Co2PtNi (#139), neutral Vac_Pt defect, 36-atom cell | r2SCAN meta-GGA | electronic density of states near the Fermi level (within about 0.4 eV): 0.842 states/eV per atom | degree of spin polarisation around EF: -66.35 % | net μ_spin per cell: 45.45 Bohr magnetons | largest local magnetic moment (spin contribution): 2.125 Bohr magnetons
Hg3Zn2Te5 (C2), (100) surface, 15.0 Å film | r2SCAN meta-GGA | conduction band minimum below the vacuum level: 4.3 eV